We ran SCAN+rVV10 on KNaCu2Te2 (potassium sodium copper telluride) in P-3m1, no. 164 and found that its hole conductivity effective mass (directional harmonic mean) is 0.182 m0.

When an atomically thin sheet of HfVSnS6 (hafnium vanadium tin sulfide) in Cm, no. 8 (2-layer stack) is calculated with rVV10, the cleaving energy is 0.40 J m-2.

When the (101) surface plane of CuGa2Te4 (copper gallium telluride) in I-42m, no. 121 (d_slab = 5.2 Å) is calculated with HISS, the work function φ is 5.88 eV.

We ran HSEsol on intermetallic Mg5Zn4(100) surface in I4/mmm, no. 139 (d_slab = 17.5 Å) (remark: doubtful: it includes the strain energy of another functional's geometry) and found that its surface energy γ is 0.82 J m-2.

We ran r2SCAN on the neutral Ru_Ta defect in intermetallic TaRu2Fe in Fm-3m, no. 225 (32-atom cell, chemical potentials of the pure elements) and found that its formation energy is 2.46 eV.

We ran PBEsol on trirutile NiTa2O6(100) surface (d_slab = 7.1 Å) and found that its surface energy γ is 1.26 J m-2.

We ran mBEEF on a slab cut parallel to the (001) plane of BiAlO3 (bismuth aluminum oxide) (around 10 Å in thickness, indices relative to the ordered structure's axes, outermost Bi exchanged for Ga) and found that its theoretical energy band gap is 2.07 eV.

When intermetallic Pt5Cu7 in P3m1, no. 156 is calculated with LDA, the mean density of states in a window of roughly ±0.4 eV centred on E_F is 0.532 states/eV per atom.

We ran PBEsol on intermetallic Cr2Rh3 in I4/mmm, no. 139 and found that its average volume per atom is 12.7 Å3/atom.

We ran r2SCAN on intermetallic MgSc2Ir(110) surface in Fm-3m, no. 225 (d_slab = 9.4 Å) and found that its mean nearest-neighbor separation is 2.778 Å, its film thickness t from the outermost nuclear positions is 8.445 Å and its shortest interatomic distance is 2.595 Å.

When a neutral Nb vacancy (site 2 of 3) in SrNb7O9 in P4/mmm (34-atom cell, from the pure elements) is calculated with MACE-MPA-0 (machine-learned potential), the formation energy is 2.85 eV.

When InBNP(010) surface in Cm, no. 8 (d_slab = 6.0 Å) is calculated with r2SCAN, the mean nearest-neighbor separation is 1.725 Å, the film thickness t from the outermost nuclear positions is 5.679 Å and the shortest interatomic distance is 1.313 Å.

We ran r2SCAN on the (001) surface plane of V2Mo2C3 (vanadium molybdenum carbide) in C2/m, no. 12 (d_slab = 15.2 Å) and found that its mean nearest-neighbor separation is 2.023 Å, its film thickness t from the outermost nuclear positions is 13.63 Å and its shortest interatomic distance is 1.949 Å.

When MgNi6As4 (magnesium nickel arsenide) in P-6m2, no. 187 is calculated with MACE-MPA-0 (machine-learned potential), the average volume per atom is 13.6 Å3/atom.

When intermetallic AuAg4In(100) surface in Cmmm, no. 65 (d_slab = 4.1 Å) is calculated with r2SCAN+SOC (remark: doubtful: the k-mesh, or the interpolation on it, may be too coarse), the work function φ is 4.22 eV.

We ran HSE06 on MgPb2SSe2(100) surface in Imm2, no. 44 (d_slab = 10.2 Å) and found that its ionization potential (IP) is 4.35 eV.